Computed values

DFT (r2SCAN) gives Mg substituting for Au in K2AuSb [Cmcm] (1 in 8) a lattice constant a of 10.48 Å, a b-axis length of 8.094 Å, a length of lattice vector c of 6.419 Å, an average bond length at the dopant site (2 nearest neighbors) of 2.751 Å and a per-atom volume change ΔV/V0 of 0.099 %. DFT (r2SCAN) gives copper substituting for chromium (Cu(Cr)) in chromium rhodium antimonide (CrRh2Sb) [I4/mmm] (on 1 of 8 sublattice sites) a lattice constant a of 4.098 Å, a length of lattice vector c of 7.224 Å, an average bond length at the dopant site (12 nearest neighbors) of 2.788 Å and a per-atom volume change ΔV/V0 of -0.539 %. DFT (r2SCAN) predicts that a (1 0 0)-oriented surface of AsCuOTh [P4/nmm] (3.9 Å thin film) has a CBM depth below vacuum of 3.6 eV. DFT (r2SCAN) predicts that a (0 1 0)-oriented surface of ordered WSi1.5Ge0.5 [Amm2] (6.9 Å thin film) has a vacuum work function of 4.3 eV. DFT (r2SCAN) gives a (0 0 1)-oriented surface of BNTi2 [Cmcm] (6.0 Å thin film) a density of electronic states g(E) within roughly 0.2 eV on either side of the Fermi level of 0.422 states/eV per atom. DFT (PBEsol) gives the (001) surface of Co2SnGe [P21/c] (5.4 Å film) a density of electronic states g(E) within roughly 0.2 eV on either side of the Fermi level of 1.010 states/eV per atom, a spin polarization ratio near the Fermi energy of -34.07 % and a largest local magnetic moment (spin contribution) of 1.207 μB. PET-MAD-S 1.6 (machine-learned potential) predicts that a neutral Br vacancy (site 2 of 3) in La4Br5Cl [C2/m] (30-atom cell, from the pure elements) has a formation energy of 4.3 eV. r²SCAN+D3(BJ) gives bismuth substituting for selenium (Bi(Se)) (next to 3 Zr) in PtSe2Te2Zr [P3m1] (on 1 of 8 sublattice sites) a density of electronic states g(E) within roughly 0.4 eV on either side of the Fermi level of 0.215 states/eV per atom. PET-OMAD-S (machine-learned potential) gives ordered Ga0.375Al0.625P0.125As0.875 [Pm] a G_Hill of 37.20 GPa, a VRH-averaged elastic modulus E of 94.33 GPa, a νH of 0.268 and a calculated Vickers hardness (empirical relation) of 5.618 GPa. DFT (PBEsol) gives bismuth substituting for manganese (Bi(Mn)) in A-site-ordered perovskite CaCu3Mn4O12 (on 1 of 8 sublattice sites) (remark: doubtful: the moment doesn't fit the electron count, so bands are partly filled on this k-mesh) a density of electronic states g(E) within roughly 0.4 eV on either side of the Fermi level of 0.228 states/eV per atom, a spin polarization ratio near the Fermi energy of -0.69 %, a net spin magnetization integrated over the cell of 15.6 μB and a largest local magnetic moment (spin contribution) of 2.346 μB. vdW-DF-cx gives the (10-10) surface of Mg6MnGa2 [P-62m] (20.8 Å film) (remark: not the ground state) a magnetization M of 0.4 Bohr magnetons per atom. DFT (r2SCAN) gives MnPd3Pt2 intermetallic [C2] (remark: not the ground state) a mean atomic volume of 15 Å³ per atom.